DFT (r2SCAN) run on Cd₃GeO₅ in P4/nmm, tetragonal, (101) surface plane finished: ionization potential = 6.22 eV
HSE06 with spin–orbit coupling run on junction between AlP and Al₀.₅₆₂₅Ga₀.₄₃₇₅As, coherently strained to (001)-oriented GaAs finished: conduction band offset (second layer relative to the first layer) = 0.676 eV, valence band offset (first layer relative to the second layer) = -0.606 eV, computed bandgap of the first layer = 1.89 eV, computed bandgap of the second layer = 1.96 eV
a dielectric-dependent hybrid with spin–orbit coupling run on junction between NaSbO₃ and AgTa₀.₂₅Nb₀.₇₅O₃, coherently strained to (001)-oriented NaSbO₃ finished: valence band offset (first layer relative to the second layer) = -1.93 eV, computed bandgap of the first layer = 3.82 eV, computed bandgap of the second layer = 2.17 eV
r2SCAN+rVV10 with HSE06 band edges run on cubic AlSb(100) covered by face-centered cubic Ac(100) (remark: this method failed a lab check: a barrier's change between two metals on one substrate) finished: n-type SBH = 0.496 eV, p-type SBH = 1.06 eV
r2SCAN+rVV10 run on Nb(110) on a baddeleyite-structured HfO₂(−111) substrate finished: film–substrate separation = 1.53 Å
r2SCAN+rVV10 run on hafnium oxysulfide in P2₁3, cubic finished: bulk modulus B0 = 156 GPa
DFT (r2SCAN) run on Fe₃Mn₂Si in P6₃/mmc, hexagonal finished: density = 6.68 g/cm³, E_hull (compound itself excluded from the hull) = 67 meV per atom, cohesive energy = 4.30 eV atom⁻¹, density of states at the Fermi energy = 0.44 per eV per atom
DFT (r2SCAN) run on MgZr3N in Cmcm finished: density = 5.54 g/cm³, E_hull (compound itself excluded from the hull) = 33 meV per atom, cohesive energy = 5.52 eV atom⁻¹, density of states at the Fermi energy = 0.47 per eV per atom